Calculated properties

We ran DFT (r2SCAN) on extra O atom at an interstitial site near the amorphous Al$_{2}$O$_{3}$/amorphous InGa$_{3}$Zn$_{2}$O$_{8}$ interface (2.9 Å into the amorphous Al2O3 from interface 2, bonded to 2 O at charge +2, bonded to 3 Al at charge -2) (remark: one site in one model; one charge is only metastable; the glass itself may hold the carrier; the same calculation in HSE06 missed its lab check) and found that its (+2/+1) charge transition level above the VBM of amorphous InGa$_{3}$Zn$_{2}$O$_{8}$ is -0.40 eV.
We ran TASK on a Ga vacancy with added 2 H near the interface of amorphous HfO2 on amorphous InGa3Zn2O8 (3.0 Å into the amorphous InGa3Zn2O8 from interface 1) (remark: one site in one model; the glass itself may hold the carrier; the passivant doesn't stay bonded at the defect; includes a wider rearrangement of the stack; an unsure charge correction; the same calculation in HSE06 missed its lab check) and found that its (+2/-1) charge transition level above the VBM of amorphous InGa$_{3}$Zn$_{2}$O$_{8}$ is 0.91 eV.